When H on S's site in 2H-MoS2 (P63/mmc) is calculated with G0W0 from r²SCAN + r²SCAN+rVV10 relaxation energies (remark: not converged with the cell's size; not checked against measurements), the ε(0/+) − E_v is 0.22 eV.

We ran HSE on B on Al's site in ScAl7N8 (Cm) (an ordered alloy, on the 4b site with 4 N neighbours at a mean 1.89 Å) (remark: a charge may not be stable; the host's gap may be too narrow) and found that its ε(-/0) − E_v is 5.34 eV and its E_c − ε(-/0) is 0.03 eV.

When Zr on Si's site in β-Si3N4 (P63/m) (net spin 0 μB at charge 0 and 1 μB at charge -1) is calculated with r²SCAN (remark: this method missed its lab check), the ε(-/0) − E_v is 3.84 eV and the E_c − ε(-/0) is 1.14 eV.

When boron replacing oxygen in HZO (P-1) (ordered alloy, host site 2i (neighbors: 1 × Hf, 2 × Zr, 1 × O, ⟨d⟩ = 2.20 Å)) is calculated with G0W0 from r²SCAN + r²SCAN relaxation energies (remark: a charge may not be stable; the host's gap may be too narrow; not converged with the cell's size; not checked against measurements), the ε(-/0) − E_v is 4.53 eV.

We ran HISS on gold on a lattice site in alpha-germanium (N↑ − N↓ equivalent to 0 μB at q = -1 and 1 μB at q = -2) (remark: the spin is unsure; this method missed its lab check) and found that its ε(2-/-) − E_v is 0.76 eV and its E_c − ε(2-/-) is 0.31 eV. Experimentally, Ge (Fd-3m) has a defect level above the valence band of 0.15 eV (for Au, acceptor, second Au level) and a defect level below the conduction band of 0.2 eV (for Au, acceptor, second level).

We ran PBEsol on r²SCAN geometries on amorphous HfSiO4 with one added Co atom (mean of per-cell minimum-energy sites) (remark: not checked against measurements; a learned potential made the glass; an electronic state is unsure) and found that its ε(2+/3+) − E_v is 0.42 eV.

We ran r²SCAN+rVV10 on r²SCAN geometries on an additional In atom in F-doped silica glass (SiOF) with 7% F (mean of per-cell minimum-energy sites) (remark: not checked against measurements; the glass is a bond-switching model) and found that its ε(0/+) − E_v is 5.10 eV.

We ran HSE on B_Se defect in a free-standing InSe monolayer (remark: the defect holds the carrier little better than the perfect sheet does; such values missed their lab check) and found that its ε(+/2+) − E_v is -0.42 eV, its E_c − ε(+/2+) is 2.69 eV and its CTL (+2/+1) w.r.t. vacuum is -6.85 eV.

When hafnium replacing gallium in beta-gallium oxide (C2/m) (Wyckoff position 4i, 6-fold coordinated by O, average bond length 2.00 Å) is calculated with r²SCAN with HSE06 band edges + a hydrogenic model with r²SCAN's band mass (remark: spin-orbit coupling matters here, and is left out; less sure for a partly filled d or f shell; the host's gap may be too narrow; this method missed its lab check), the ε(0/+) − E_v is 4.17 eV and the E_c − ε(0/+) is 0.03 eV.

When interstitial Cl in rutile GeO2 (P42/mnm) is calculated with G0W0 from r²SCAN + r²SCAN relaxation energies (remark: a lower state may be missing; an unsure finite-size correction; a charge may not be stable; the host's gap may be too narrow; not converged with the cell's size; not checked against measurements), the ε(2+/3+) − E_v is 1.49 eV.

When the ruthenium interstitial in zinc-blende ZnTe is calculated with r²SCAN+rVV10 with HSE06 band edges (remark: a lower state may be missing; spin-orbit coupling matters here, and is left out; less sure for a partly filled d or f shell), the ε(+/2+) − E_v is 0.35 eV, the E_c − ε(+/2+) is 1.98 eV, the ε(0/+) − E_v is 0.77 eV and the E_c − ε(0/+) is 1.56 eV.

When the rhodium interstitial in 4H-silicon carbide (lowest-energy structure taken separately for each charge) is calculated with r²SCAN (remark: not checked against measurements), the ε(-/0) − E_v is 1.34 eV, the pressure coefficient of the (0/-1) transition level relative to the valence band maximum is -7 meV/GPa and the pressure coefficient of the energy separation from the (0/-1) level up to the CBM is 9 meV/GPa.

We ran G0W0 from r²SCAN + r²SCAN relaxation energies on arsenic replacing magnesium in rutile magnesium fluoride (P42/mnm) (remark: the host's gap may be too narrow; not converged with the cell's size; not checked against measurements) and found that its ε(0/+) − E_v is 7.83 eV, its ε(-/0) − E_v is 9.40 eV and its ε(2-/-) − E_v is 10.28 eV.

When the carbon interstitial in alpha-quartz silica (N↑ − N↓ equivalent to 0 μB at q = 0 and 1 μB at q = -1) is calculated with HISS (remark: this method missed its lab check), the ε(-/0) − E_v is 6.39 eV and the E_c − ε(-/0) is 2.58 eV.

We ran DD-r²SCAN on phosphorus replacing oxygen in m-hafnium oxide (O site, CN = 3 (Hf), d_avg = 2.08 Å, M = 0 μB (q = +7), 1 μB (q = +6)) (remark: it has rearranged away from the named sites; one charge is never the lowest (negative U); an unsure charge correction) and found that its ε(6+/7+) − E_v is 3.30 eV and its E_c − ε(6+/7+) is 3.28 eV.

When selenium replacing oxygen in IGZO (P2/m) (cations ordered, O site, first shell of 1 Ga + 3 In with mean distance 2.15 Å, m_tot = 0 μB at q = +6 and 1 μB at q = +5, metastable (not lowest-energy) state at q = +6) is calculated with HSE (remark: it has rearranged away from the named sites; the same atoms are lower as another defect; one charge is never the lowest (negative U); an unsure charge correction), the ε(5+/6+) − E_v is 1.01 eV and the E_c − ε(5+/6+) is 2.01 eV.

When the titanium interstitial in wurtzite gallium nitride (lowest-energy structure taken separately for each charge) is calculated with DD-r²SCAN (remark: not checked against measurements), the ε(2+/3+) − E_v is 2.04 eV, the pressure coefficient of the (+3/+2) transition level relative to the valence band maximum is -12 meV/GPa and the pressure coefficient of the energy separation from the (+3/+2) level up to the CBM is 49 meV/GPa.

When the potassium interstitial in tetragonal tin monoxide is calculated with DD-RSH-CAM + a hydrogenic model with r²SCAN's band mass (remark: an unsure finite-size correction; a lower state may be missing; the host's gap may be too wide; this method missed its lab check), the ε(0/+) − E_v is 0.49 eV and the E_c − ε(0/+) is 0.01 eV.

When boron replacing oxygen in monoclinic zirconia (4e site, 3 Zr + 1 O neighbors, mean distance 2.21 Å) is calculated with r²SCAN with HSE06 band edges (remark: an unsure finite-size correction; the host's gap may be too narrow), the ε(3+/5+) − E_v is 3.23 eV and the E_c − ε(3+/5+) is 1.98 eV.

When lanthanum replacing strontium in cubic strontium titanate is calculated with r²SCAN with HSE06 band edges + a hydrogenic model with r²SCAN's band mass (remark: less sure for a partly filled d or f shell; the host's gap is unsure; this method missed its lab check), the ε(0/+) − E_v is 3.33 eV and the E_c − ε(0/+) is 0.00 eV.

When hafnium replacing magnesium in magnesium aluminate spinel (Fd-3m) is calculated with DD-RSH-CAM (remark: spin-orbit coupling matters here, and is left out; less sure for a partly filled d or f shell; the host's gap may be too wide), the ε(+/2+) − E_v is 7.26 eV, the E_c − ε(+/2+) is 1.97 eV, the ε(0/+) − E_v is 8.16 eV and the E_c − ε(0/+) is 1.08 eV.

We ran r²SCAN+rVV10 with HSE06 band edges on Cl on S's site in 2H-WS2 (P63/mmc) (remark: this method missed its lab check) and found that its ε(0/+) − E_v is 1.14 eV and its E_c − ε(0/+) is 0.44 eV.

We ran dielectric-dependent range-separated hybrid r²SCAN on a single aluminum atom adsorbed on a suspended GaS monolayer (remark: such values missed their lab check) and found that its ε(0/+) − E_v is 3.01 eV, its E_c − ε(0/+) is 1.28 eV, its CTL (+1/0) w.r.t. vacuum is -4.33 eV, its ε(-/0) − E_v is 3.04 eV, its E_c − ε(-/0) is 1.25 eV and its CTL (0/-1) w.r.t. vacuum is -4.29 eV.

We ran r²SCAN on an interstitial Sr atom in organosilicate glass (SiCOH) with CH3:Si = 1:1 (mean of per-cell minimum-energy sites) (remark: not checked against measurements; the glass is a bond-switching model) and found that its ε(0/2+) − E_v is 3.46 eV.

When an extra Cu atom in organosilicate glass (SiCOH), CH2 bridge fraction 25% (mean of per-cell minimum-energy sites) is calculated with PBEsol on r²SCAN geometries (remark: not checked against measurements; the glass is a bond-switching model; an electronic state is unsure; inside a band), the ε(+/2+) − E_v is -0.86 eV.

We ran DD-RSH-CAM on tungsten replacing niobium in B-niobium pentoxide (C2/c) (remark: spin-orbit coupling matters here, and is left out; less sure for a partly filled d or f shell; a lower state may be missing) and found that its ε(0/+) − E_v is 4.07 eV, its E_c − ε(0/+) is 0.89 eV, its ε(-/0) − E_v is 4.56 eV and its E_c − ε(-/0) is 0.41 eV.

We ran HSE on K atom adsorbed on the surface of a freestanding 1T-SnS2 monolayer (remark: a shallow level, mostly set by the cell's size; depends on the cell's size; such values missed their lab check) and found that its ε(0/+) − E_v is 2.13 eV, its E_c − ε(0/+) is 0.40 eV and its CTL (+1/0) w.r.t. vacuum is -5.31 eV.

When a nitrogen antisite on the aluminum site in wurtzite aluminum nitride (N↑ − N↓ equivalent to 0 μB at q = +2 and 1 μB at q = +1) is calculated with DD-r²SCAN, the ε(+/2+) − E_v is 1.59 eV and the E_c − ε(+/2+) is 5.06 eV.

We ran r²SCAN with HSE06 band edges on S on O's site in tetragonal BaTiO3 (P4mm) (on the 1b site with 2 Ti neighbours at a mean 2.05 Å) (remark: the perfect host is probably unstable at 0 K; the host's gap is unsure) and found that its ε(2+/3+) − E_v is 0.68 eV, its E_c − ε(2+/3+) is 2.62 eV, its ε(0/2+) − E_v is 1.26 eV and its E_c − ε(0/2+) is 2.04 eV.

When bromine replacing arsenic in zinc-blende gallium arsenide is calculated with DD-RSH-CAM (remark: not converged with the cell's size; spin-orbit coupling matters here, and is left out; a charge may not be stable), the ε(+/2+) − E_v is 1.31 eV, the E_c − ε(+/2+) is 0.26 eV, the ε(0/+) − E_v is 1.34 eV and the E_c − ε(0/+) is 0.23 eV.

We ran HISS on the carbon interstitial complexed with the hydrogen interstitial in diamond cubic silicon (N↑ − N↓ equivalent to 0 μB at q = +1 and 1 μB at q = 0) (remark: this method missed its lab check) and found that its ε(0/+) − E_v is 0.76 eV and its E_c − ε(0/+) is 0.66 eV.

When O on an outer site of N in free-standing monolayer MoSi2N4 is calculated with dielectric-dependent range-separated hybrid r²SCAN (remark: a shallow level, mostly set by the cell's size; depends on the cell's size; such values missed their lab check), the ε(0/+) − E_v is 2.16 eV, the E_c − ε(0/+) is 0.69 eV and the CTL (+1/0) w.r.t. vacuum is -3.87 eV.